Task: estimate the GAM result for tetragonal Fr₂AgBiBr₂Cl₄ (I4/mmm).
Answer: electron effective mass 0.37 mₑ

Q: What does r²SCAN+D3(BJ) give for rhombohedral AgAuSrSnCl₆ (R3)?
A: The cell volume per atom is 28.2 A^3/atom.

Task: estimate the DFT (PBEsol) result for tetragonal Nb₃Mo₂Co (P4/mmm).
Answer: cell volume per atom 15.5 A^3/atom

Q: What does r²SCAN+SOC give for trigonal CaTlSbBr₆ (P312)?
A: The cell volume per atom is 37.2 A^3/atom.

Q: What does PET-OMat-S (machine-learned potential) give for hexagonal AuAlS₂ (P6₃/mmc)?
A: The cell volume per atom is 19.9 A^3/atom.

Q: What does DFT (PBEsol) give for In7Zn2 (P-31m) (remark: without LO-TO splitting)?
A: The highest phonon wavenumber at q = 0 (without LO–TO splitting) is 136 cm^-1.

Task: estimate the DFT (r2SCAN) result for KGdPo2 (P63/mmc).
Answer: lowest optical phonon frequency at Γ (imaginary shown as negative) 21.30 cm^-1

Task: estimate the DFT (PBEsol) result for orthorhombic IrSiGe (Pmn2₁).
Answer: polycrystalline longitudinal elastic wave velocity vl 5.168 km/s, vt (polycrystal) 2.763 km/s and Debye temperature from elastic wave velocities 363.5 K

Q: What does HSE03+SOC give for rhombohedral Pb₄HgS₃Se₂ (R3m)?
A: The calculated E_gap is 0.92 eV.

Task: estimate the DFT (r2SCAN) result for tetragonal Mo₃Cr₅ (P4/mmm).
Answer: cell volume per atom 13.0 A^3/atom

Q: What does r²SCAN+rVV10+SOC give for PbHgSSe (P63mc) (at 1 GPa)?
A: The cell volume per atom is 27.6 A^3/atom.

Q: What does MS-B86bl give for tetragonal Mn₂PtGe (P4/mmm)?
A: The net magnetization is 1.40 μ_B/atom.